Calculated properties

## AgZnInTe3 (space group Cm, no. 8)
DFT (LDA) results
theoretical band gap E_g: 0.00 eV

## CoPtNi2Si4 (space group I4mm, no. 107), +2.4% equibiaxial strain in (001)
MACE-MPA-0 (machine-learned potential) results
strain energy: 7.769 meV per atom
avg. in-plane stress (+ = tension): 3.836 GPa

## In6WO12 (space group R-3, no. 148), +1.8% [1-100]/[0001] shear strain
mBJ results
remark: doubtful: the k-points may have missed a band edge, or a crossing of bands
theoretical band gap E_g: 3.97 eV

## SrFeBi2O6 (space group R3, no. 146), spin spiral with a rotation angle of 120°
AM05 results
maximum local spin moment: 3.524 Bohr magnetons
energy relative to the FM-initialized state: 5.390 meV per Fe atom

## Tl3CdBi (space group P21/m, no. 11)
OFR2 results
formation enthalpy: 0.03 eV atom⁻¹

## Hf2Sn3S6Se4 (space group P3m1), at 3 GPa
DFT (LDA) results
electron band mass: 0.44 mₑ

## vanadium ditelluride (space group P63mc, no. 186), under biaxial strain of +2.25% in the (0001) plane, other dimensions fixed
BEEF-vdW results
density of states within about 0.2 eV of the Fermi energy: 0.862 states/eV per atom
spin polarisation in the vicinity of the Fermi level: 78.92 %
maximum local spin moment: 1.421 Bohr magnetons
strain energy: 6.928 meV per atom
avg. in-plane stress (+ = tension): 1.696 GPa

## HfMnRhRu (space group P-42m, no. 111)
PET-OMat-S (machine-learned potential) results
remark: without LO-TO splitting
maximum zone-center phonon frequency (no LO-TO splitting): 231 cm-1

## CaLi2Ga (space group Fm-3m, no. 225)
PET-OMAD-S (machine-learned potential) results
remark: without LO-TO splitting
maximum zone-center phonon frequency (no LO-TO splitting): 324 cm-1

## LaCoSiP (space group P4/nmm, no. 129)
DFT-HSE06 results
remark: without LO-TO splitting
maximum zone-center phonon frequency (no LO-TO splitting): 469 cm-1

## TaPd5Zn4 (space group P4/mmm, no. 123)
MACE-MPA-0 (machine-learned potential) results
remark: without LO-TO splitting
maximum zone-center phonon frequency (no LO-TO splitting): 184 cm-1

## MgLa3S (space group Pmmm, no. 47)
HISS results
volume: 33.8 Å³/atom

## PbMn2Cl6 (space group P-31m, no. 162)
revTPSS results
maximum local spin moment: 4.497 Bohr magnetons

## C6H3I3 (space group P212121, no. 19), under an applied pressure of 3 GPa
mTASK results
theoretical smallest direct gap: 3.770 eV

## PbPdPt2O6 (space group Cmmm, no. 65)
MACE-MPA-0 (machine-learned potential) results
Hill shear modulus: 50.17 GPa
modulus of elasticity (Hill average): 135.8 GPa
Poisson's ratio (Hill): 0.353
polycrystalline P-wave velocity: 4.627 km s⁻¹
speed of sound (shear waves, polycrystal): 2.206 km s⁻¹
elastic Debye temperature θ_D: 315.1 K

## Sc3CoRh2Pt6 (space group C2/m), -3.6% biaxial strain in the (001) plane
DFT-r2SCAN results
remark: doubtful
strain energy: 58.83 meV per atom

## ScPdSn (space group P-62m, no. 189), +2% uniaxial strain parallel to [0001]
PET-OMat-S (machine-learned potential) results
volume: 20.0 Å³/atom

## Mg2HgO3 (space group P2/m, no. 10)
r2SCAN-L results
volume: 11.4 Å³/atom

## SnSi7C2 (space group Cm, no. 8), -0.8% equibiaxial strain in (001)
DFT-r2SCAN results
density of states within about 0.2 eV of the Fermi energy: 0.031 states/eV per atom
strain energy: 1.679 meV per atom
avg. in-plane stress (+ = tension): -1.959 GPa

## scheelite-type yttrium orthovanadate, under an applied pressure of 6 GPa
DFT-HSE06 results
change in cell volume: -3.560 %

## Zr2WTi2C5 (space group R3m, no. 160), R3m ordering, 25% unlike pairs
DFT-r2SCAN results
volume: 11.3 Å³/atom

## Ta2Pt3 (space group Cmcm)
DFT-PBEsol results
formation enthalpy: -0.67 eV atom⁻¹

## Co4Ag3Al (space group Cm, no. 8)
DFT-r2SCAN results
magnetic moment per atom: 0.84 μ_B/atom

## V3MnGa2C2 (space group P-3m1, no. 164), P-3m1 ordering, 0% unlike pairs
PET-OMat-S (machine-learned potential) results
formation enthalpy: -0.46 eV atom⁻¹